Relaxed structures from a DFT study of Ir(Me-amd)(CO)2 adsorbed on Ir(111) precovered with 5.6 CO per nm²

They can include metastable forms and reference structures, such as a clean host or a free molecule. Learned potentials proposed many of the starting structures, and made any amorphous part.

A slab (C15H9Ir151N2O11), relaxed in rev-vdW-DF2 with the first 100 atoms held:
188
Lattice="13.643 0 0 -6.8215 11.8152 0 0 0 35" pbc="T T F"
Ir 1.364 0.788 6
Ir 4.093 0.788 6
Ir 6.821 0.788 6
Ir 9.55 0.788 6
Ir 12.279 0.788 6
Ir 0 3.151 6
Ir 2.729 3.151 6
Ir 5.457 3.151 6
Ir 8.186 3.151 6
Ir 10.914 3.151 6
Ir -1.364 5.514 6
Ir 1.364 5.514 6
Ir 4.093 5.514 6
Ir 6.822 5.514 6
Ir 9.55 5.514 6
Ir -2.729 7.877 6
Ir 0 7.877 6
Ir 2.729 7.877 6
Ir 5.457 7.877 6
Ir 8.186 7.877 6
Ir -4.093 10.24 6
Ir -1.364 10.24 6
Ir 1.364 10.24 6
Ir 4.093 10.24 6
Ir 6.822 10.24 6
Ir 0 0 8.228
Ir 2.729 0 8.228
Ir 5.457 0 8.228
Ir 8.186 0 8.228
Ir 10.914 0 8.228
Ir -1.364 2.363 8.228
Ir 1.364 2.363 8.228
Ir 4.093 2.363 8.228
Ir 6.822 2.363 8.228
Ir 9.55 2.363 8.228
Ir -2.729 4.726 8.228
Ir 0 4.726 8.228
Ir 2.729 4.726 8.228
Ir 5.457 4.726 8.228
Ir 8.186 4.726 8.228
Ir -4.093 7.089 8.228
Ir -1.364 7.089 8.228
Ir 1.364 7.089 8.228
Ir 4.093 7.089 8.228
Ir 6.821 7.089 8.228
Ir -5.457 9.452 8.228
Ir -2.729 9.452 8.228
Ir 0 9.452 8.228
Ir 2.729 9.452 8.228
Ir 5.457 9.452 8.228
Ir 0 1.575 10.456
Ir 2.729 1.575 10.456
Ir 5.457 1.575 10.456
Ir 8.186 1.575 10.456
Ir 10.914 1.575 10.456
Ir -1.364 3.938 10.456
Ir 1.364 3.938 10.456
Ir 4.093 3.938 10.456
Ir 6.822 3.938 10.456
Ir 9.55 3.938 10.456
Ir -2.729 6.301 10.456
Ir 0 6.301 10.456
Ir 2.729 6.301 10.456
Ir 5.457 6.301 10.456
Ir 8.186 6.301 10.456
Ir -4.093 8.665 10.456
Ir -1.364 8.665 10.456
Ir 1.364 8.665 10.456
Ir 4.093 8.665 10.456
Ir 6.821 8.665 10.456
Ir -5.457 11.027 10.456
Ir -2.729 11.027 10.456
Ir 0 11.027 10.456
Ir 2.729 11.027 10.456
Ir 5.457 11.027 10.456
Ir 1.364 0.788 12.684
Ir 4.093 0.788 12.684
Ir 6.821 0.788 12.684
Ir 9.55 0.788 12.684
Ir 12.279 0.788 12.684
Ir 0 3.151 12.684
Ir 2.729 3.151 12.684
Ir 5.457 3.151 12.684
Ir 8.186 3.151 12.684
Ir 10.914 3.151 12.684
Ir -1.364 5.514 12.684
Ir 1.364 5.514 12.684
Ir 4.093 5.514 12.684
Ir 6.822 5.514 12.684
Ir 9.55 5.514 12.684
Ir -2.729 7.877 12.684
Ir 0 7.877 12.684
Ir 2.729 7.877 12.684
Ir 5.457 7.877 12.684
Ir 8.186 7.877 12.684
Ir -4.093 10.24 12.684
Ir -1.364 10.24 12.684
Ir 1.364 10.24 12.684
Ir 4.093 10.24 12.684
Ir 6.822 10.24 12.684
Ir 5.461 0 14.886
Ir 1.367 2.353 14.9
Ir 4.104 2.36 14.914
Ir 6.821 2.359 14.895
Ir 9.564 2.373 14.905
Ir 12.258 2.357 14.926
Ir -0.008 4.723 14.892
Ir 2.732 4.742 14.892
Ir 5.453 4.741 14.893
Ir 8.192 4.731 14.888
Ir -1.373 7.075 14.889
Ir 1.372 7.086 14.898
Ir 6.807 7.095 14.908
Ir 9.556 7.077 14.893
Ir 2.744 9.448 14.899
Ir 8.171 9.447 14.894
Ir -2.727 9.46 14.895
Ir 0.006 9.461 14.888
Ir -4.084 11.807 14.915
Ir 1.369 11.811 14.889
Ir 4.101 11.808 14.921
Ir 6.805 11.807 14.893
Ir 10.917 4.716 14.958
Ir 4.096 7.087 14.964
Ir 5.463 9.439 14.956
Ir 8.181 1.561 17.029
Ir 1.382 3.907 17.045
Ir 6.807 3.934 17.036
Ir -0.009 6.322 17.04
Ir 8.183 6.309 17.034
Ir -4.081 8.679 17.037
Ir -1.339 8.668 17.035
Ir 0.044 1.576 17.055
Ir 2.716 1.582 17.099
Ir 5.497 1.6 17.149
Ir 4.082 3.915 17.054
Ir 1.327 8.694 17.055
Ir -5.433 11.047 17.054
Ir -2.727 10.99 17.146
Ir 2.673 11.019 17.057
Ir -0.023 11.037 17.222
Ir 10.891 1.57 17.274
Ir -1.312 3.942 17.297
Ir 9.498 3.963 17.279
Ir 2.669 6.274 17.292
Ir 5.465 6.25 17.296
Ir -2.721 6.354 17.29
Ir 4.043 8.681 17.276
Ir 6.88 8.659 17.296
Ir 5.482 11.05 17.256
C 10.609 1.502 19.093
C -1.027 3.895 19.12
C 9.194 4.114 19.091
C 5.572 6.008 19.119
C 2.261 6.197 19.095
C -2.691 6.542 19.12
C 7.235 8.586 19.104
C 3.841 8.731 19.111
C 5.579 11.087 19.101
N 5.784 1.154 19.191
N -2.222 11.041 19.19
C -0.794 11.496 19.162
H 7.752 1.825 19.592
Ir 3.763 1.083 19.67
H -1.887 9.008 19.666
H 6.454 3.03 19.848
H -3.571 9.58 19.863
C 6.721 1.971 19.965
C -2.516 9.853 19.997
O 10.395 1.464 20.233
O 8.992 4.236 20.226
O 1.959 6.188 20.212
O 7.481 8.543 20.236
H 0.183 9.87 20.189
H 1.097 11.383 20.195
C 3.51 2.81 20.346
O -0.849 3.86 20.264
O 5.64 5.847 20.265
O -2.666 6.654 20.274
O 3.705 8.749 20.261
C 0.087 10.96 20.273
O 5.602 11.081 20.256
C 2.131 0.585 20.436
O 3.432 3.818 20.903
H 6.684 1.704 21.032
O 1.218 0.266 21.065
H -2.326 10.048 21.064
H -0.324 11.205 21.269

A slab (C15H9Ir151N2O11), relaxed in rev-vdW-DF2 with the first 100 atoms held:
188
Lattice="13.643 0 0 -6.8215 11.8152 0 0 0 35" pbc="T T F"
Ir 1.364 0.788 6
Ir 4.093 0.788 6
Ir 6.821 0.788 6
Ir 9.55 0.788 6
Ir 12.279 0.788 6
Ir 0 3.151 6
Ir 2.729 3.151 6
Ir 5.457 3.151 6
Ir 8.186 3.151 6
Ir 10.914 3.151 6
Ir -1.364 5.514 6
Ir 1.364 5.514 6
Ir 4.093 5.514 6
Ir 6.822 5.514 6
Ir 9.55 5.514 6
Ir -2.729 7.877 6
Ir 0 7.877 6
Ir 2.729 7.877 6
Ir 5.457 7.877 6
Ir 8.186 7.877 6
Ir -4.093 10.24 6
Ir -1.364 10.24 6
Ir 1.364 10.24 6
Ir 4.093 10.24 6
Ir 6.822 10.24 6
Ir 0 0 8.228
Ir 2.729 0 8.228
Ir 5.457 0 8.228
Ir 8.186 0 8.228
Ir 10.914 0 8.228
Ir -1.364 2.363 8.228
Ir 1.364 2.363 8.228
Ir 4.093 2.363 8.228
Ir 6.822 2.363 8.228
Ir 9.55 2.363 8.228
Ir -2.729 4.726 8.228
Ir 0 4.726 8.228
Ir 2.729 4.726 8.228
Ir 5.457 4.726 8.228
Ir 8.186 4.726 8.228
Ir -4.093 7.089 8.228
Ir -1.364 7.089 8.228
Ir 1.364 7.089 8.228
Ir 4.093 7.089 8.228
Ir 6.821 7.089 8.228
Ir -5.457 9.452 8.228
Ir -2.729 9.452 8.228
Ir 0 9.452 8.228
Ir 2.729 9.452 8.228
Ir 5.457 9.452 8.228
Ir 0 1.575 10.456
Ir 2.729 1.575 10.456
Ir 5.457 1.575 10.456
Ir 8.186 1.575 10.456
Ir 10.914 1.575 10.456
Ir -1.364 3.938 10.456
Ir 1.364 3.938 10.456
Ir 4.093 3.938 10.456
Ir 6.822 3.938 10.456
Ir 9.55 3.938 10.456
Ir -2.729 6.301 10.456
Ir 0 6.301 10.456
Ir 2.729 6.301 10.456
Ir 5.457 6.301 10.456
Ir 8.186 6.301 10.456
Ir -4.093 8.665 10.456
Ir -1.364 8.665 10.456
Ir 1.364 8.665 10.456
Ir 4.093 8.665 10.456
Ir 6.821 8.665 10.456
Ir -5.457 11.027 10.456
Ir -2.729 11.027 10.456
Ir 0 11.027 10.456
Ir 2.729 11.027 10.456
Ir 5.457 11.027 10.456
Ir 1.364 0.788 12.684
Ir 4.093 0.788 12.684
Ir 6.821 0.788 12.684
Ir 9.55 0.788 12.684
Ir 12.279 0.788 12.684
Ir 0 3.151 12.684
Ir 2.729 3.151 12.684
Ir 5.457 3.151 12.684
Ir 8.186 3.151 12.684
Ir 10.914 3.151 12.684
Ir -1.364 5.514 12.684
Ir 1.364 5.514 12.684
Ir 4.093 5.514 12.684
Ir 6.822 5.514 12.684
Ir 9.55 5.514 12.684
Ir -2.729 7.877 12.684
Ir 0 7.877 12.684
Ir 2.729 7.877 12.684
Ir 5.457 7.877 12.684
Ir 8.186 7.877 12.684
Ir -4.093 10.24 12.684
Ir -1.364 10.24 12.684
Ir 1.364 10.24 12.684
Ir 4.093 10.24 12.684
Ir 6.822 10.24 12.684
Ir 5.462 0 14.886
Ir 1.366 2.362 14.907
Ir 4.104 2.36 14.915
Ir 6.82 2.358 14.895
Ir 9.564 2.379 14.91
Ir 12.259 2.353 14.925
Ir -2.713 4.702 14.924
Ir 0.003 4.744 14.92
Ir 2.728 4.742 14.894
Ir 5.451 4.741 14.894
Ir 8.188 4.726 14.886
Ir -1.356 7.076 14.885
Ir 1.369 7.081 14.918
Ir 6.803 7.098 14.904
Ir 9.551 7.084 14.878
Ir 2.74 9.444 14.901
Ir -2.728 9.468 14.893
Ir 0.01 9.458 14.883
Ir 8.169 9.451 14.89
Ir -4.087 11.811 14.914
Ir 1.367 11.809 14.888
Ir 4.101 11.809 14.917
Ir 6.807 11.807 14.894
Ir 4.104 7.089 14.96
Ir 5.46 9.442 14.956
Ir 8.177 1.564 17.03
Ir 6.816 3.925 17.034
Ir -2.751 6.333 17.045
Ir 8.21 6.317 17.03
Ir -4.073 8.652 17.04
Ir -1.373 8.671 17.029
Ir 0.047 1.574 17.058
Ir 2.715 1.583 17.104
Ir 1.385 3.901 17.055
Ir 4.088 3.909 17.057
Ir 1.333 8.712 17.054
Ir -5.436 11.047 17.054
Ir -2.734 10.986 17.142
Ir 2.67 11.022 17.054
Ir 5.501 1.595 17.156
Ir -0.028 11.031 17.218
Ir 10.879 1.565 17.274
Ir -1.342 3.93 17.285
Ir 9.515 3.985 17.288
Ir -0.041 6.342 17.29
Ir 2.706 6.263 17.264
Ir 5.483 6.252 17.292
Ir 4.049 8.686 17.273
Ir 6.884 8.662 17.297
Ir 5.484 11.054 17.258
C 10.551 1.482 19.086
C -1.116 3.793 19.111
C 9.312 4.245 19.102
C 5.671 6 19.109
C 2.57 6.133 19.102
C -0.305 6.667 19.085
C 7.226 8.617 19.108
C 3.84 8.777 19.106
C 5.584 11.118 19.102
N 5.803 1.127 19.197
N -2.241 11.034 19.183
C -0.802 11.464 19.162
H 7.785 1.783 19.572
H -2.036 8.967 19.647
Ir 3.786 1.092 19.675
H 6.5 2.991 19.865
H -3.659 9.666 19.897
C 6.761 1.929 19.964
C -2.583 9.86 19.997
O 10.304 1.435 20.218
O 9.174 4.423 20.239
O 5.796 5.831 20.249
O -0.495 6.896 20.207
O 7.464 8.595 20.243
H 0.121 9.811 20.193
H 1.084 11.296 20.197
O -0.967 3.696 20.256
O 2.458 6.09 20.252
O 3.699 8.835 20.254
C 0.061 10.904 20.273
O 5.609 11.132 20.257
C 2.13 0.647 20.424
C 3.626 2.789 20.445
O 1.195 0.372 21.042
H 6.742 1.648 21.028
O 3.643 3.745 21.091
H -2.347 10.041 21.057
H -0.344 11.163 21.268

A slab (C15H9Ir151N2O11), relaxed in rev-vdW-DF2 with the first 100 atoms held:
188
Lattice="13.643 0 0 -6.8215 11.8152 0 0 0 35" pbc="T T F"
Ir 1.364 0.788 6
Ir 4.093 0.788 6
Ir 6.821 0.788 6
Ir 9.55 0.788 6
Ir 12.279 0.788 6
Ir 0 3.151 6
Ir 2.729 3.151 6
Ir 5.457 3.151 6
Ir 8.186 3.151 6
Ir 10.914 3.151 6
Ir -1.364 5.514 6
Ir 1.364 5.514 6
Ir 4.093 5.514 6
Ir 6.822 5.514 6
Ir 9.55 5.514 6
Ir -2.729 7.877 6
Ir 0 7.877 6
Ir 2.729 7.877 6
Ir 5.457 7.877 6
Ir 8.186 7.877 6
Ir -4.093 10.24 6
Ir -1.364 10.24 6
Ir 1.364 10.24 6
Ir 4.093 10.24 6
Ir 6.822 10.24 6
Ir 0 0 8.228
Ir 2.729 0 8.228
Ir 5.457 0 8.228
Ir 8.186 0 8.228
Ir 10.914 0 8.228
Ir -1.364 2.363 8.228
Ir 1.364 2.363 8.228
Ir 4.093 2.363 8.228
Ir 6.822 2.363 8.228
Ir 9.55 2.363 8.228
Ir -2.729 4.726 8.228
Ir 0 4.726 8.228
Ir 2.729 4.726 8.228
Ir 5.457 4.726 8.228
Ir 8.186 4.726 8.228
Ir -4.093 7.089 8.228
Ir -1.364 7.089 8.228
Ir 1.364 7.089 8.228
Ir 4.093 7.089 8.228
Ir 6.821 7.089 8.228
Ir -5.457 9.452 8.228
Ir -2.729 9.452 8.228
Ir 0 9.452 8.228
Ir 2.729 9.452 8.228
Ir 5.457 9.452 8.228
Ir 0 1.575 10.456
Ir 2.729 1.575 10.456
Ir 5.457 1.575 10.456
Ir 8.186 1.575 10.456
Ir 10.914 1.575 10.456
Ir -1.364 3.938 10.456
Ir 1.364 3.938 10.456
Ir 4.093 3.938 10.456
Ir 6.822 3.938 10.456
Ir 9.55 3.938 10.456
Ir -2.729 6.301 10.456
Ir 0 6.301 10.456
Ir 2.729 6.301 10.456
Ir 5.457 6.301 10.456
Ir 8.186 6.301 10.456
Ir -4.093 8.665 10.456
Ir -1.364 8.665 10.456
Ir 1.364 8.665 10.456
Ir 4.093 8.665 10.456
Ir 6.821 8.665 10.456
Ir -5.457 11.027 10.456
Ir -2.729 11.027 10.456
Ir 0 11.027 10.456
Ir 2.729 11.027 10.456
Ir 5.457 11.027 10.456
Ir 1.364 0.788 12.684
Ir 4.093 0.788 12.684
Ir 6.821 0.788 12.684
Ir 9.55 0.788 12.684
Ir 12.279 0.788 12.684
Ir 0 3.151 12.684
Ir 2.729 3.151 12.684
Ir 5.457 3.151 12.684
Ir 8.186 3.151 12.684
Ir 10.914 3.151 12.684
Ir -1.364 5.514 12.684
Ir 1.364 5.514 12.684
Ir 4.093 5.514 12.684
Ir 6.822 5.514 12.684
Ir 9.55 5.514 12.684
Ir -2.729 7.877 12.684
Ir 0 7.877 12.684
Ir 2.729 7.877 12.684
Ir 5.457 7.877 12.684
Ir 8.186 7.877 12.684
Ir -4.093 10.24 12.684
Ir -1.364 10.24 12.684
Ir 1.364 10.24 12.684
Ir 4.093 10.24 12.684
Ir 6.822 10.24 12.684
Ir 5.445 0 14.901
Ir 8.205 0.001 14.879
Ir 10.935 0.002 14.921
Ir 13.631 0.002 14.922
Ir 12.287 2.341 14.941
Ir 1.364 2.38 14.921
Ir 4.091 2.379 14.897
Ir 6.826 2.378 14.888
Ir 9.566 2.366 14.894
Ir 0.003 4.72 14.892
Ir 2.737 4.717 14.922
Ir 8.181 4.742 14.919
Ir 10.914 4.719 14.89
Ir -1.353 7.069 14.864
Ir 1.371 7.107 14.906
Ir 4.097 7.08 14.899
Ir 6.818 7.074 14.917
Ir 9.546 7.074 14.891
Ir 2.72 9.444 14.899
Ir -2.731 9.461 14.894
Ir -0.002 9.453 14.873
Ir 5.458 9.453 14.897
Ir 8.183 9.45 14.884
Ir -4.073 11.811 14.932
Ir 5.47 4.728 14.969
Ir 5.461 1.549 17.044
Ir 8.181 1.553 17.041
Ir -0.002 6.338 17.034
Ir 4.049 8.664 17.049
Ir 6.84 8.683 17.047
Ir 0.031 11.073 17.037
Ir 2.748 1.549 17.058
Ir -1.362 3.948 17.112
Ir 9.544 3.933 17.099
Ir 2.711 6.345 17.052
Ir -2.708 6.351 17.118
Ir -1.391 8.641 17.064
Ir -4.08 8.676 17.055
Ir -5.431 10.996 17.062
Ir 2.715 11.016 17.054
Ir 0.021 1.562 17.285
Ir 10.879 1.555 17.279
Ir 4.077 3.91 17.274
Ir 6.851 3.899 17.285
Ir 1.331 3.981 17.274
Ir 8.19 6.349 17.286
Ir 5.419 6.35 17.287
Ir -2.745 11.018 17.25
Ir 5.456 10.967 17.308
Ir 1.338 8.675 17.35
C -2.703 4.755 18.491
C 0.265 1.421 19.107
C 10.707 1.571 19.12
C 4.031 3.738 19.109
C 7.079 3.679 19.106
C 1.094 4.299 19.084
C 8.328 6.528 19.111
C 5.261 6.585 19.114
C 5.438 10.637 19.122
Ir -0.355 9.81 19.225
C 1.116 8.358 19.316
N -2.278 10.896 19.341
H 5.197 1.071 19.565
O -2.727 4.731 19.694
H -4.914 10.32 19.829
C 4.512 0.369 20.069
H 3.498 0.799 20.058
C -2.865 9.854 20.142
O 0.436 1.317 20.249
O 7.215 3.537 20.247
O 0.925 4.502 20.21
O 1.557 7.671 20.172
O 10.609 1.574 20.271
O 4.007 3.618 20.261
O 5.162 6.729 20.258
O 8.41 6.653 20.261
O 5.437 10.409 20.259
N -1.957 8.974 20.389
H -1.942 6.892 20.461
C 0.583 10.878 20.453
C -4.263 9.943 20.636
H -4.644 8.974 20.976
H 4.848 0.23 21.11
C -2.083 7.745 21.141
O 1.203 11.569 21.14
H -4.325 10.66 21.473
H -3.061 7.655 21.631
H -1.282 7.711 21.892

A slab (C15H9Ir151N2O11), relaxed in rev-vdW-DF2 with the first 100 atoms held:
188
Lattice="13.643 0 0 -6.8215 11.8152 0 0 0 35" pbc="T T F"
Ir 1.364 0.788 6
Ir 4.093 0.788 6
Ir 6.821 0.788 6
Ir 9.55 0.788 6
Ir 12.279 0.788 6
Ir 0 3.151 6
Ir 2.729 3.151 6
Ir 5.457 3.151 6
Ir 8.186 3.151 6
Ir 10.914 3.151 6
Ir -1.364 5.514 6
Ir 1.364 5.514 6
Ir 4.093 5.514 6
Ir 6.822 5.514 6
Ir 9.55 5.514 6
Ir -2.729 7.877 6
Ir 0 7.877 6
Ir 2.729 7.877 6
Ir 5.457 7.877 6
Ir 8.186 7.877 6
Ir -4.093 10.24 6
Ir -1.364 10.24 6
Ir 1.364 10.24 6
Ir 4.093 10.24 6
Ir 6.822 10.24 6
Ir 0 0 8.228
Ir 2.729 0 8.228
Ir 5.457 0 8.228
Ir 8.186 0 8.228
Ir 10.914 0 8.228
Ir -1.364 2.363 8.228
Ir 1.364 2.363 8.228
Ir 4.093 2.363 8.228
Ir 6.822 2.363 8.228
Ir 9.55 2.363 8.228
Ir -2.729 4.726 8.228
Ir 0 4.726 8.228
Ir 2.729 4.726 8.228
Ir 5.457 4.726 8.228
Ir 8.186 4.726 8.228
Ir -4.093 7.089 8.228
Ir -1.364 7.089 8.228
Ir 1.364 7.089 8.228
Ir 4.093 7.089 8.228
Ir 6.821 7.089 8.228
Ir -5.457 9.452 8.228
Ir -2.729 9.452 8.228
Ir 0 9.452 8.228
Ir 2.729 9.452 8.228
Ir 5.457 9.452 8.228
Ir 0 1.575 10.456
Ir 2.729 1.575 10.456
Ir 5.457 1.575 10.456
Ir 8.186 1.575 10.456
Ir 10.914 1.575 10.456
Ir -1.364 3.938 10.456
Ir 1.364 3.938 10.456
Ir 4.093 3.938 10.456
Ir 6.822 3.938 10.456
Ir 9.55 3.938 10.456
Ir -2.729 6.301 10.456
Ir 0 6.301 10.456
Ir 2.729 6.301 10.456
Ir 5.457 6.301 10.456
Ir 8.186 6.301 10.456
Ir -4.093 8.665 10.456
Ir -1.364 8.665 10.456
Ir 1.364 8.665 10.456
Ir 4.093 8.665 10.456
Ir 6.821 8.665 10.456
Ir -5.457 11.027 10.456
Ir -2.729 11.027 10.456
Ir 0 11.027 10.456
Ir 2.729 11.027 10.456
Ir 5.457 11.027 10.456
Ir 1.364 0.788 12.684
Ir 4.093 0.788 12.684
Ir 6.821 0.788 12.684
Ir 9.55 0.788 12.684
Ir 12.279 0.788 12.684
Ir 0 3.151 12.684
Ir 2.729 3.151 12.684
Ir 5.457 3.151 12.684
Ir 8.186 3.151 12.684
Ir 10.914 3.151 12.684
Ir -1.364 5.514 12.684
Ir 1.364 5.514 12.684
Ir 4.093 5.514 12.684
Ir 6.822 5.514 12.684
Ir 9.55 5.514 12.684
Ir -2.729 7.877 12.684
Ir 0 7.877 12.684
Ir 2.729 7.877 12.684
Ir 5.457 7.877 12.684
Ir 8.186 7.877 12.684
Ir -4.093 10.24 12.684
Ir -1.364 10.24 12.684
Ir 1.364 10.24 12.684
Ir 4.093 10.24 12.684
Ir 6.822 10.24 12.684
Ir 5.459 -0.001 14.892
Ir 8.181 -0.001 14.884
Ir 10.915 0.001 14.895
Ir 1.371 2.368 14.905
Ir 4.104 2.364 14.914
Ir 6.819 2.36 14.9
Ir 9.571 2.368 14.917
Ir 12.263 2.365 14.919
Ir 0 4.746 14.921
Ir 2.726 4.746 14.898
Ir 5.456 4.743 14.892
Ir 8.199 4.726 14.891
Ir 10.919 4.707 14.934
Ir -1.364 7.083 14.888
Ir 1.37 7.082 14.921
Ir 6.813 7.107 14.919
Ir 9.55 7.081 14.886
Ir 2.733 9.441 14.896
Ir 5.452 9.438 14.915
Ir 8.178 9.438 14.89
Ir -2.727 9.455 14.898
Ir 0.006 9.46 14.886
Ir -4.081 11.809 14.907
Ir 6.816 11.814 14.88
Ir 4.106 7.095 14.969
Ir 8.182 1.556 17.038
Ir 6.815 3.932 17.041
Ir -1.341 8.69 17.028
Ir -5.453 11.046 17.05
Ir 2.675 11.03 17.045
Ir 5.48 11.049 17.047
Ir 0.035 1.547 17.055
Ir 2.713 1.587 17.098
Ir 5.492 1.601 17.147
Ir 1.389 3.903 17.058
Ir 4.083 3.918 17.055
Ir -2.725 6.305 17.108
Ir 8.173 6.288 17.095
Ir -4.09 8.685 17.104
Ir 1.336 8.717 17.053
Ir -2.735 10.984 17.148
Ir -0.033 11.047 17.232
Ir 10.912 1.514 17.304
Ir -1.339 3.919 17.277
Ir 9.518 3.917 17.28
Ir -0.033 6.338 17.281
Ir 2.712 6.282 17.268
Ir 5.48 6.265 17.289
Ir 4.055 8.723 17.287
Ir 6.827 8.716 17.284
C -4.076 7.098 18.49
C 10.851 1.191 19.118
C -1.116 3.778 19.105
C 9.364 3.965 19.116
C 5.701 6.044 19.11
C 2.659 6.294 19.115
C -0.266 6.637 19.089
C 6.981 8.886 19.116
C 3.912 9.05 19.101
N 5.711 1.155 19.199
N -2.24 11.011 19.199
C -0.827 11.501 19.174
H 7.663 1.859 19.634
H -1.954 8.948 19.633
Ir 3.678 1.018 19.667
O 9.542 7.069 19.691
H 6.344 3.045 19.862
H -3.591 9.586 19.936
C 6.624 1.991 19.988
C -2.524 9.819 20.006
C 1.966 0.504 20.243
O -0.967 3.678 20.249
O 5.841 5.894 20.25
O -0.434 6.849 20.216
O 3.815 9.268 20.234
H 0.17 9.893 20.208
H 1.071 11.416 20.198
O 10.787 0.97 20.254
O 9.264 3.98 20.269
O 2.622 6.363 20.268
O 7.085 8.997 20.262
C 0.066 10.984 20.282
C 3.373 2.717 20.39
O 0.949 0.195 20.689
O 3.262 3.704 20.976
H 6.571 1.727 21.055
H -2.261 9.996 21.06
H -0.343 11.231 21.279

A slab (C15H9Ir151N2O11), relaxed in rev-vdW-DF2 with the first 100 atoms held:
188
Lattice="13.643 0 0 -6.8215 11.8152 0 0 0 35" pbc="T T F"
Ir 1.364 0.788 6
Ir 4.093 0.788 6
Ir 6.821 0.788 6
Ir 9.55 0.788 6
Ir 12.279 0.788 6
Ir 0 3.151 6
Ir 2.729 3.151 6
Ir 5.457 3.151 6
Ir 8.186 3.151 6
Ir 10.914 3.151 6
Ir -1.364 5.514 6
Ir 1.364 5.514 6
Ir 4.093 5.514 6
Ir 6.822 5.514 6
Ir 9.55 5.514 6
Ir -2.729 7.877 6
Ir 0 7.877 6
Ir 2.729 7.877 6
Ir 5.457 7.877 6
Ir 8.186 7.877 6
Ir -4.093 10.24 6
Ir -1.364 10.24 6
Ir 1.364 10.24 6
Ir 4.093 10.24 6
Ir 6.822 10.24 6
Ir 0 0 8.228
Ir 2.729 0 8.228
Ir 5.457 0 8.228
Ir 8.186 0 8.228
Ir 10.914 0 8.228
Ir -1.364 2.363 8.228
Ir 1.364 2.363 8.228
Ir 4.093 2.363 8.228
Ir 6.822 2.363 8.228
Ir 9.55 2.363 8.228
Ir -2.729 4.726 8.228
Ir 0 4.726 8.228
Ir 2.729 4.726 8.228
Ir 5.457 4.726 8.228
Ir 8.186 4.726 8.228
Ir -4.093 7.089 8.228
Ir -1.364 7.089 8.228
Ir 1.364 7.089 8.228
Ir 4.093 7.089 8.228
Ir 6.821 7.089 8.228
Ir -5.457 9.452 8.228
Ir -2.729 9.452 8.228
Ir 0 9.452 8.228
Ir 2.729 9.452 8.228
Ir 5.457 9.452 8.228
Ir 0 1.575 10.456
Ir 2.729 1.575 10.456
Ir 5.457 1.575 10.456
Ir 8.186 1.575 10.456
Ir 10.914 1.575 10.456
Ir -1.364 3.938 10.456
Ir 1.364 3.938 10.456
Ir 4.093 3.938 10.456
Ir 6.822 3.938 10.456
Ir 9.55 3.938 10.456
Ir -2.729 6.301 10.456
Ir 0 6.301 10.456
Ir 2.729 6.301 10.456
Ir 5.457 6.301 10.456
Ir 8.186 6.301 10.456
Ir -4.093 8.665 10.456
Ir -1.364 8.665 10.456
Ir 1.364 8.665 10.456
Ir 4.093 8.665 10.456
Ir 6.821 8.665 10.456
Ir -5.457 11.027 10.456
Ir -2.729 11.027 10.456
Ir 0 11.027 10.456
Ir 2.729 11.027 10.456
Ir 5.457 11.027 10.456
Ir 1.364 0.788 12.684
Ir 4.093 0.788 12.684
Ir 6.821 0.788 12.684
Ir 9.55 0.788 12.684
Ir 12.279 0.788 12.684
Ir 0 3.151 12.684
Ir 2.729 3.151 12.684
Ir 5.457 3.151 12.684
Ir 8.186 3.151 12.684
Ir 10.914 3.151 12.684
Ir -1.364 5.514 12.684
Ir 1.364 5.514 12.684
Ir 4.093 5.514 12.684
Ir 6.822 5.514 12.684
Ir 9.55 5.514 12.684
Ir -2.729 7.877 12.684
Ir 0 7.877 12.684
Ir 2.729 7.877 12.684
Ir 5.457 7.877 12.684
Ir 8.186 7.877 12.684
Ir -4.093 10.24 12.684
Ir -1.364 10.24 12.684
Ir 1.364 10.24 12.684
Ir 4.093 10.24 12.684
Ir 6.822 10.24 12.684
Ir 2.723 0.016 14.909
Ir 5.459 0.006 14.887
Ir 8.187 0.005 14.896
Ir -1.366 2.37 14.898
Ir 1.371 2.358 14.9
Ir 4.084 2.358 14.901
Ir 6.837 2.371 14.931
Ir 9.536 2.361 14.905
Ir -2.718 4.727 14.929
Ir -0.017 4.727 14.91
Ir 2.727 4.734 14.896
Ir 5.462 4.721 14.898
Ir 8.18 4.714 14.907
Ir -4.089 7.082 14.897
Ir -1.371 7.073 14.907
Ir 1.373 7.093 14.931
Ir 4.076 7.087 14.907
Ir 6.819 7.093 14.895
Ir -2.731 9.449 14.89
Ir 0.009 9.443 14.901
Ir 2.722 9.441 14.904
Ir 8.162 9.445 14.909
Ir 5.465 9.457 14.929
Ir 4.096 11.81 14.9
Ir 6.809 11.803 14.904
Ir 0.005 1.572 17.05
Ir 10.916 1.578 17.048
Ir 4.09 3.933 17.045
Ir 5.457 6.301 17.046
Ir 8.186 6.298 17.047
Ir 2.732 11.027 17.049
Ir 5.443 1.552 17.062
Ir 1.369 3.937 17.05
Ir 9.546 3.934 17.064
Ir -0.005 6.299 17.069
Ir -4.076 8.692 17.056
Ir -1.384 8.688 17.061
Ir 4.086 8.664 17.064
Ir -5.443 11.028 17.066
Ir -2.723 11.021 17.067
Ir -0.029 11.033 17.059
Ir 2.732 1.574 17.317
Ir 8.194 1.554 17.302
Ir -1.349 3.921 17.302
Ir 6.812 3.961 17.302
Ir -2.738 6.333 17.3
Ir 2.737 6.283 17.302
Ir 6.835 8.645 17.297
Ir 1.351 8.691 17.287
Ir 5.45 11.053 17.302
C 8.289 1.39 19.134
C 2.728 1.688 19.15
C -1.248 3.759 19.137
C 6.714 4.111 19.137
C 2.821 6.121 19.138
C -2.887 6.421 19.132
C 6.853 8.409 19.12
C 1.315 8.863 19.12
C 5.398 11.189 19.14
H -1.212 10.754 19.907
H -3.958 10.214 20.011
O 8.342 1.28 20.286
O 2.733 1.777 20.306
O -1.186 3.654 20.288
O 6.652 4.207 20.289
O 2.87 6.017 20.289
O -2.998 6.467 20.285
O 6.854 8.244 20.269
O 1.306 8.983 20.271
O 5.377 11.275 20.294
C -1.219 10.984 20.999
H 5.004 0.087 21.133
C -4.127 10.27 21.103
H -5.116 9.858 21.324
H -0.186 11.191 21.301
H -4.117 11.335 21.375
C -3.042 9.55 21.82
N -1.739 9.888 21.77
H 8.402 8.188 22.499
N -3.149 8.487 22.618
H 9.393 6.714 22.657
C -4.344 7.766 22.971
Ir -1.123 8.359 23.021
C 0.709 8.621 23.223
O 1.836 8.82 23.368
C -1.015 6.856 24.107
H -4.479 7.778 24.064
O -0.992 5.91 24.769
